Calculated properties

optB88-vdW//r2SCAN+rVV10 predicts that the reaction O-H* + Si2H6 → O-SiH3* + SiH4 on amorphous SiO2 with 4.1 OH/nm² (1.45 nm² surface unit cell) (remark: r2SCAN+rVV10 missed its lab check on barriers; a higher saddle may lie on the way; an unconfirmed saddle; one patch of a glass that a learned potential made; the slab has a lower form) has an activation barrier from the adsorbed state of 1.92 eV and a transition-state energy referenced to the reactants at infinite separation of 1.21 eV.
rev-vdW-DF2//r2SCAN+rVV10 gives the reaction PH2(tBu) → C4H10P* + H* (by P-H scission, with the H going to the surface's N, opening one of the surface's Si-N bonds; PH2(tBu) = (tert-butyl)phosphine) on amorphous Si3N4 with 4.3 NH2 and 4.3 NH per nm² (1.16 nm² cell) (remark: r2SCAN+rVV10 missed its lab check on barriers; its edge-sharing tetrahedra may be unusually reactive; one patch of a glass that a learned potential made; the slab has a lower form) an activation barrier from the adsorbed state of 1.63 eV and a transition-state energy referenced to the reactants at infinite separation of 1.15 eV.
RPBE//r2SCAN+rVV10 gives the etch step (*Si)3SiBr + Br(g) → (*Si)2SiBr2 + *Si• (Br• breaking the Si-Si back bond) on Si(111) with every top Si atom bearing a single Br (surface unit cell of 1.15 nm²) (remark: r2SCAN+rVV10 missed its lab check on barriers; a higher saddle may lie on the way; a lower path may exist; its electronic state is in doubt; semilocal DFT tends to lower or remove radicals' barriers; the saddle covers only part of the step) an activation energy from the adsorbed state of 2.60 eV.
r2SCAN+rVV10 predicts that the reaction Mo(PhEt)2 → C16H19Mo* + H* (by C-H scission; Mo(PhEt)2 = bis(ethylbenzene)molybdenum) at a full inhibitor layer of aniline (bound by aniline → C6H6N* + ½ H2; 2.0 per nm²) on bare W(110) (1.48 nm² cell) (remark: not checked against measurements) has an activation barrier from the adsorbed state of 0.41 eV.